Computed values

When K2ZrO3 in Cmmm is calculated with HSE06+BSE, the lowest direct exciton binding energy is 0.600 eV and the real part of the complex refractive index at 589 nm with excitonic effects is 2.032.
When AlAsO4 in Cmcm is calculated with G0W0+BSE, the lowest direct exciton binding energy is 0.763 eV and the real part of the complex refractive index at 589 nm with excitonic effects is 1.725. In experiments on AlAsO4 (trigonal, P3121), the refractive index is 1.596 (at 589.6 nm).
We ran HSE06+BSE on orthorhombic zirconium molybdate ((001) in-plane biaxial strain of +1.6%) and found that its lowest direct exciton binding energy is 1.371 eV, its lowest bright exciton energy is 4.084 eV and its real part of the complex refractive index at 589 nm with excitonic effects is 2.048.
We ran G0W0+BSE on frankdicksonite (barium fluoride) and found that its lowest direct exciton binding energy is 1.256 eV, its lowest bright exciton energy is 8.669 eV and its real part of the complex refractive index at 589 nm with excitonic effects is 1.577. As measured, it has a refractive index of 1.4 (approximate).
We ran HSE06+BSE on rhombohedral CaB2SiO6 in R-3 and found that its lowest direct exciton binding energy is 1.412 eV, its lowest bright exciton energy is 6.929 eV and its real part of the complex refractive index at 589 nm with excitonic effects is 1.808.
When alpha-calcium fluoride ((110) in-plane biaxial strain of +3%) is calculated with HSE06+BSE, the lowest direct exciton binding energy is 1.328 eV, the lowest bright exciton energy is 7.979 eV and the real part of the complex refractive index at 589 nm with excitonic effects is 1.570. Experiment gives unstrained CaF2 (Fm-3m) an exciton binding energy of 1 eV (single crystal, from exciton peak to conduction band bottom, spectra accuracy about 0.6 eV, X-ray emission/quantum yield spectra) and a refractive index of 1.43 (typical value).
When tetragonal NaCdAsO4 in I-4 (at the lattice parameters of NaZnAsO4) is calculated with HSE06+BSE, the lowest direct exciton binding energy is 0.714 eV, the lowest bright exciton energy is 3.898 eV and the real part of the complex refractive index at 589 nm with excitonic effects is 1.852.
When cubic Rb2LiGaF6 (rubidium lithium gallium fluoride) in Fm-3m is calculated with HSE06+BSE, the lowest direct exciton binding energy is 2.348 eV, the lowest bright exciton energy is 6.963 eV and the real part of the complex refractive index at 589 nm with excitonic effects is 1.530.
We ran HSE06+BSE on orthorhombic SiO2 (silica) in C222_1 (4 GPa) and found that its lowest direct exciton binding energy is 1.171 eV and its real part of the complex refractive index at 589 nm with excitonic effects is 1.610. As measured, SiO2 (amorphous) at ambient pressure has a refractive index of 1.46 (glass). As measured, SiO2 (α-quartz, P3121) at ambient pressure has an exciton binding energy of 0.6 eV (single crystal, approximate, absorption edge minus first exciton peak).
When wolframite indium tantalate is calculated with HSE06+BSE, the lowest direct exciton binding energy is 0.551 eV and the real part of the complex refractive index at 589 nm with excitonic effects is 2.258.
We ran G0W0+BSE on orthorhombic Rb2SbF5 (rubidium pentafluoroantimonate) in Cmcm and found that its lowest direct exciton binding energy is 1.731 eV, its lowest bright exciton energy is 6.255 eV and its real part of the complex refractive index at 589 nm with excitonic effects is 1.573.
We ran HSE06+BSE on monoclinic AlNbO4 (aluminum niobate) in P2/c and found that its lowest direct exciton binding energy is 0.711 eV, its lowest bright exciton energy is 4.283 eV and its real part of the complex refractive index at 589 nm with excitonic effects is 2.290.
We ran HSE06+BSE on CaWO4 in I41/a (+3.38% shear strain between [110] and [001]) and found that its lowest direct exciton binding energy is 1.493 eV, its lowest bright exciton energy is 4.650 eV and its real part of the complex refractive index at 589 nm with excitonic effects is 2.018. When unstrained CaWO4 (I41/a) is measured, the refractive index is 1.94 (at 420 nm).
We ran HSE06+BSE on hexagonal BN (boron nitride) in P-6m2 (uniaxially strained by +1.5% along [0001], zero transverse strain) and found that its lowest direct exciton binding energy is 0.718 eV, its lowest bright exciton energy is 5.107 eV and its real part of the complex refractive index at 589 nm with excitonic effects is 2.168. As measured, unstrained BN (hBN, P63/mmc) has an exciton binding energy of 149 meV (single crystal, optical absorption and cathodoluminescence). As measured, unstrained BN (phase not stated) has a refractive index of 2.1.
We ran HSE06+BSE on ilmenite lithium niobate ((11-20) in-plane biaxial strain of -1%) and found that its lowest direct exciton binding energy is 0.954 eV, its lowest bright exciton energy is 4.616 eV and its real part of the complex refractive index at 589 nm with excitonic effects is 2.207. In experiments on unstrained LiNbO3 (R3c), the refractive index is 2.286 (single crystal, n0).
We ran HSE06+BSE on orthorhombic CsBi2F7 (cesium bismuth fluoride) in Cmmm (under uniaxial strain of -0.75% in the [001] direction) and found that its lowest direct exciton binding energy is 0.979 eV, its lowest bright exciton energy is 3.943 eV and its real part of the complex refractive index at 589 nm with excitonic effects is 1.889.
We ran HSE06+BSE on zincblende beryllium oxide (under biaxial strain of +3% in the (001) plane, other dimensions fixed) and found that its lowest direct exciton binding energy is 0.599 eV, its lowest bright exciton energy is 8.100 eV and its real part of the complex refractive index at 589 nm with excitonic effects is 1.834. When unstrained BeO (hexagonal, P63mc) is measured, the refractive index is 1.72 (at 589 nm). When unstrained BeO (wurtzite, P63mc) is measured, the exciton binding energy is 175 meV.
When Cs2LiInCl6 in P-3m1 is calculated with HSE06+BSE, the lowest direct exciton binding energy is 1.363 eV, the lowest bright exciton energy is 4.148 eV and the real part of the complex refractive index at 589 nm with excitonic effects is 1.813.
We ran G0W0+BSE on monoclinic CaClI in C2/m (under uniaxial strain of +1.5% in the [001] direction) and found that its lowest direct exciton binding energy is 1.054 eV and its real part of the complex refractive index at 589 nm with excitonic effects is 1.858.
We ran HSE06+BSE on rhombohedral Na3ScCl6 (sodium scandium chloride) in R-3 and found that its lowest direct exciton binding energy is 2.021 eV, its lowest bright exciton energy is 4.067 eV and its real part of the complex refractive index at 589 nm with excitonic effects is 1.849.
When monoclinic Mg2ZrO4 (magnesium zirconium oxide) in C2/m is calculated with HSE06+BSE, the lowest direct exciton binding energy is 0.883 eV, the lowest bright exciton energy is 5.036 eV and the real part of the complex refractive index at 589 nm with excitonic effects is 1.909.
When orthorhombic Cl3F in Cmc2_1 (8 GPa) is calculated with HSE06+BSE, the lowest direct exciton binding energy is 1.631 eV and the lowest bright exciton energy is 3.004 eV.
We ran HSE06+BSE on Rb2MgCdF6 in Fm-3m (+1.5% biaxial strain in the (001) plane) and found that its lowest direct exciton binding energy is 1.666 eV, its lowest bright exciton energy is 6.052 eV and its real part of the complex refractive index at 589 nm with excitonic effects is 1.553.
When cubic strontium chloride ((111) in-plane biaxial strain of -2.4%) is calculated with G0W0+BSE, the lowest direct exciton binding energy is 0.761 eV and the real part of the complex refractive index at 589 nm with excitonic effects is 1.797. Experiment gives unstrained SrCl2 (Fm-3m) a refractive index of 1.65 (at 589 nm).